Simulation summary

Task: estimate the PBEsol result for ErNb4C5 (space group R-3m).
Answer: density 8.56 g/cm³ and states at Fermi level 0.32 per eV per atom

Q: What does PBEsol+DMFT at 600 K, paramagnetic give for CrSrO<sub>3</sub> (space group P4/mmm) (double counting: following, kelvin: 600)?
A: The paramagnet's gap by DMFT is 0.0 eV, the mass enhancement by DMFT is 3.4, the electronic heat capacity coefficient γ by DMFT, per formula unit is 27.7 mJ/(mol K²), the paramagnet's largest lasting local moment along one axis by DMFT is 1.7 μB and the largest instantaneous local moment along one axis by DMFT is 2.28 μB.